Calculated properties

CaRhCu4 (F-43m) (on the lattice of CaAgCu4) was studied in DFT-PBEsol, where its bulk resistivity at room temperature equals 31.5 uOhm cm.